First-principles data

Task: estimate the r²SCAN+rVV10 result for a C atom (in a molecule with no bond to the surface; bonded to 3 H and O) of intact adsorbed Hf(MeCp)2Me(OMe) on silanol-terminated SiO2 (α-cristobalite, (101) face) with 4.9 single ≡Si–OH sites per nm² (at a coverage of 0.61/nm²).
Answer: bond length C-H 1.09 Å, bond length C-O 1.42 Å and height above the adsorbate-free surface's top heavy atom 2.4 Å